At the DFT (PBE) level, a (001) slab of sodium tin sulfide Na₄SnS₄ [P4̄2₁c, No. 114] (d_slab = 14.0 Å) shows an average nearest-neighbor distance of 2.596 Å, a slab thickness between the outermost nuclei of 13.04 Å and a shortest interatomic distance of 2.404 Å. At the DFT (PBEsol) level, a (100) slab of yttrium niobium oxide YNbO₄ [P2₁, No. 4] (d_slab = 15.3 Å) shows an average nearest-neighbor distance of 1.996 Å, a slab thickness between the outermost nuclei of 14.72 Å and a shortest interatomic distance of 1.818 Å.